DFT results

Formula	Space group	System	Method	Remark	Result
hydroxylated rutile SnO2(110), with 4.7 terminal OH and 4.7 bridging OH per nm²	-	C atom (in CHO2; bonded to H and 2 O) of the adsorbed product of the step OH* + HCOOH → O2CH* + H2O, coverage 0.78 per nm²	PBEsol ΔSCF on r2SCAN+rVV10 geometries	not checked against measurements; the product may have lower forms; less sure, as electrons probably drifted into a level that the hole pulls down	C 1s XPS chemical shift with respect to C bound to H and 2 O in gas-phase HCOOH -1.90 eV
wurtzite zinc(II) oxide	P6₃mc, No. 186	N incorporated on the O sublattice adjacent to Ag incorporated on the Zn sublattice, most stable configuration of each charge state	hybrid DFT (HSE06)	its two charges lie on unlike sites or axes; not checked against measurements	CTL (+2/0) referenced to the valence band edge, cell volume changed hydrostatically by -1.5% 0.919 eV; CTL (+2/0) referenced to the valence band edge, cell volume changed hydrostatically by +1.5% 1.152 eV; (+2/0) charge transition level above the VBM at -2% biaxial strain in the (001) plane 0.837 eV; (+2/0) charge transition level above the VBM at +2% biaxial strain in the (001) plane 1.273 eV; CTL (+2/0) from the valence band edge at -1% strain, [100] uniaxial loading, most favourable orientation 0.984 eV; CTL (+2/0) from the valence band edge at +1% strain, [100] uniaxial loading, most favourable orientation 1.044 eV